According to DFT-r2SCAN, cubic Mo3Si (space group Pm-3n, #223) (structure type Cr3Si, shear plane (011), shear direction [100], other σij = 0) (remark: past the first instability in r2SCAN) has a length of the most stretched Mo–Si bond at 28% shear strain of 3.017 angstrom, a length of the most stretched Mo–Si bond at 29.7% shear strain of 3.035 angstrom, a length of the most stretched Mo–Si bond at 31.5% shear strain of 3.055 angstrom and a length of the most stretched Mo–Si bond at 35% shear strain of 3.091 angstrom.